Ru_Ga in beta-gallium(II) selenide [No. 194] (1 in 16) was studied in r²SCAN+D3(BJ), where its net spin magnetic moment per cell equals 1 Bohr magnetons and its largest on-site spin moment equals 0.650 Bohr magnetons. Si_Al (next to 5 Al) in BaRhAl6 [No. 123] (1 in 24) was studied in DFT-r2SCAN, where its ΔE_sub equals -0.6 eV.